DFT results

## GdIrO3 [I4/mmm]
r2SCAN results
formation energy: -2.09 eV atom⁻¹

## ThZr5Ni2 [P21/m]
r2SCAN results
formation energy: -0.18 eV atom⁻¹

## Cu2NiCl6 [C2/m]
r2SCAN+U results
formation energy: -0.81 eV atom⁻¹

## LaCoC [P4/mmm]
r2SCAN results
G: 50 GPa
Young modulus: 130 GPa

## Sb2B4O5F8 [P1]
r2SCAN+rVV10 results
total magnetic moment per atom: 0.00 μB per atom

## Na4Nd3Bi3O10 [P-1], treated as non-magnetic
r2SCAN+rVV10 results
remark: 4f levels left out
computed bandgap: 1.02 eV

## In3MoO6 [P1]
G0W0@HSE06 results
smallest direct QP gap between same-spin bands from one-shot GW on HSE06: 1.48 eV
spin splitting of the conduction band edge (HSE06+G0W0): 0.00 eV
HSE06+G0W0 band gap: 1.41 eV
exchange splitting of the valence band maximum from G0W0 on top of HSE06: 0.00 eV

## blossite (copper(II) pyrovanadate)
r2SCAN+U results
E(lowest collinear) − E(spin spiral): 0.0 meV per magnetic atom
canting angle from collinear alignment of the spin spiral's closest spins that rotate relative to each other: 0.00 deg
spin-spiral rotation angle per unit length: 0 ° per nm

## Ag2HgZnCl4 [I-42m], (310) surface
r2SCAN results
γ_surf: 0.00 J m⁻²

## Fe2Pd3CuAl6 [P4/mmm]
r2SCAN results
total magnetic moment per atom: 0.00 μB per atom

## MgGeO2(OH)2 [P21]
r2SCAN+rVV10 results
bulk modulus B0: 152 GPa

## NiS2 (nickel disulfide) [Pnnm], (010) facet
r2SCAN+rVV10 results
γ_surf: 0.83 J m⁻²